KSeO4 in P-1 by DFT-HSE06 => calculated smallest direct gap 5.733 eV
W3Si2Ge4 in C2 by DFT-HSE06 => average volume per atom 14 Å3/atom